Calculated properties

| Crystal | Symmetry | System | Theory | Remark | Result |
|---|---|---|---|---|---|
| AgIF6 | Fm-3m | - | r2SCAN | - | volume 21.3 Å³/atom |
| CaYGe2 | Amm2 | - | r2SCAN | - | volume 23.4 Å³/atom |
| W2NiPt | Pmmm | - | r2SCAN | - | density of states within about 0.2 eV of the Fermi level 0.721 states/eV per atom; mean Fermi velocity 3.803 10⁵ m/s; Drude plasma energy (mean over directions) 5.214 eV; resistivity times mean free path, ρλ (mean over directions) 9.642 10⁻¹⁶ Ω m² |
| Zr2AlN | R-3m | - | PET-OMAD-S (machine-learned potential) | - | formation energy -1.20 eV/atom |
| ordered PbGeS0.5Te1.5 | R3m | - | SevenNet-0 (machine-learned potential) | without LO-TO splitting | highest zone-center phonon frequency 199 cm-1 |
| Al2Se5 | I4/m | - | PBEsol | - | shear modulus (Hill average) 23.95 GPa; Young's modulus (Hill average) 55.49 GPa; elastic constant C11 59.16 GPa; elastic constant C12 -6.07 GPa; elastic constant C13 14.12 GPa |
| Ba3LaO4 | C2/m | - | PBEsol | - | density of states within about 0.2 eV of the Fermi level 0.220 states/eV per atom; shear modulus (Hill average) 43.84 GPa; Young's modulus (Hill average) 112.5 GPa; Poisson's ratio (Hill average) 0.282; longitudinal speed of sound in a polycrystal 4.679 km/s; transverse speed of sound in a polycrystal 2.576 km/s |
| MgRhZnGa | F-43m | - | PBEsol | - | resistivity times mean free path, ρλ (mean over directions) 8.767 10⁻¹⁶ Ω m² |
| ordered Cs0.5Li0.5S | Imm2 | - | GAM | doubtful | hole mass (harmonic mean over directions) 1.407 m_e |
| InGa2Ge | P4/mmm | - | HSE06 | without LO-TO splitting | highest zone-center phonon frequency 138 cm-1 |
| GaTaO4 | C2/m | - | r2SCAN | doubtful | mean electron effective mass 1.50 m_e |
| Cd4BeSeTe4 | I-4m2 | - | LDA | - | mean electron effective mass 0.09 m_e |
| AlBr2I | P-1 | 2 GPa | HSE06+D3 | - | calculated smallest direct gap 4.320 eV |
| ordered In0.8Al0.2P0.2As0.8 | Imm2 | - | HSE06 | - | lattice constant a 4.225 Å; lattice constant b 4.225 Å; lattice constant c 29.93 Å; density 5.079 g/cm³; mean distance to the nearest neighbour 2.569 Å; shortest distance from As to its first shell of neighbours 2.495 Å |
| ordered Ge0.25Sn0.5Si0.25 | Cm | - | MACE-MPA-0 (machine-learned potential) | - | formation energy 0.18 eV/atom |
| Nb3In | Pm-3n | at 12 GPa | AM05 | - | density of states within about 0.2 eV of the Fermi level 1.424 states/eV per atom |
| Cu3AsTe4 | I-42m | +2% uniaxial strain along [100] | LDA | - | density of states within about 0.2 eV of the Fermi level 0.447 states/eV per atom |
| FeNiP | P4/nmm | - | LAK | doubtful | net magnetic moment 0.44 μB/atom |
| ordered Cs0.5Na0.5ZnP | P4mm | - | LDA | - | mean electron effective mass 0.25 m_e |
| Ga5P2AsSb2 | R3m | on the lattice of In5P2AsSb2 | HSE06 | - | calculated band gap 0.00 eV |
| KRb3BrCl3F4 | Amm2 | - | HSE06 | - | calculated band gap 4.27 eV |
| Cd2HgCu2S5 | R3m | - | MACE-MPA-0 (machine-learned potential) | - | elastic constant C44 12.70 GPa; Poisson's ratio (Hill average) 0.360; longitudinal speed of sound in a polycrystal 3.873 km/s; transverse speed of sound in a polycrystal 1.814 km/s; elastic Debye temperature 214.7 K |
| Sr2CaO3 | P-3m1 | - | PBEsol | - | calculated smallest direct gap 3.374 eV |
| Mg2LaZn2 | I4/mmm | -1% (110) biaxial strain | vdW-DF2 | doubtful: the differences between the cells may be largely numerical noise or rounding; without LO-TO splitting | highest zone-center phonon frequency 272 cm-1 |
| Sc2CdO4 | R3m | - | PBEsol | - | volume 13.1 Å³/atom |
| ordered NaIn0.5Ga0.5Te2 | I-4 | 8 GPa | r2SCAN | - | lowest optical phonon at the zone centre (negative if imaginary) 38.96 cm⁻¹ |
| RhCuAg3 | Cm | - | PBEsol | - | bulk modulus 151 GPa |
| InAl2P2Sb | I-4m2 | - | BEEF-vdW | - | mean electron effective mass 0.14 m_e |
| ordered Ba1.5Sr0.5CdS3 | Cm | - | vdW-DF | - | volume 29.8 Å³/atom |
| InBPSb | Pmm2 | - | LDA | - | formation energy 0.05 eV/atom |
| MoTa2VC2 | Pm | - | PET-OMAD-S (machine-learned potential) | without LO-TO splitting | highest zone-center phonon frequency 735 cm-1 |
| Rb4PdPtH4 | Cmmm | - | LDA | - | calculated band gap 0.91 eV |